Computed values

beta-Ga2O3 (C2/m), interstitial O next to interstitial O, charge +2, at a 3-fold site of O, C1 symmetry, atom: the other of the defect's two O, with 2 O as neighbours / r2SCAN meta-GGA / bond angle O-O-O 107 degrees